Computed values

| crystal | symmetry | method | result |
|---|---|---|---|
| NiCu<sub>2</sub>Al<sub>2</sub> | C2/c, monoclinic | r²SCAN | free-carrier plasma energy without interband screening 6.11 eV; minimum unscreened plasma energy over polarizations 5.26 eV; lowest plasmon excitation energy 17.10 eV; total solar absorptance of an opaque surface 37 %; light transmittance τ<sub>v</sub> of a 10 nm layer 29 %; spectral width of the hyperbolic regime 0.00 eV |
| Tl<sub>2</sub>MnGeTe<sub>4</sub> | I-42m, tetragonal | r2SCAN+rVV10 | magnitude of m<sub>s</sub>(Mn) with SOC 4.36 μ_B |